DFT results

| formula | method | remark | result |
|---|---|---|---|
| AlGaAs$_2$(001) [zincblende (100)]/BeTe(100) junction, coincidence cell 2 | r2SCAN+rVV10 with dielectric-dependent hybrid r2SCAN band edges | not checked against measurements | valence band discontinuity ΔE$_v$ (positive if higher in AlGaAs$_2$) -0.26 eV; conduction band discontinuity ΔE$_c$ (positive if higher in AlGaAs$_2$) -1.13 eV |
| Fm-3m MnO(100) on R-3c TeO3(12-32) | r2SCAN+rVV10 with HSE06 band edges | - | valence band discontinuity ΔE$_v$ (positive if higher in MnO) 1.54 eV; conduction band discontinuity ΔE$_c$ (positive if higher in MnO) 1.40 eV |